## NaPuSeS in R3m, No. 160
r2SCAN results
magnetization: 0.57 T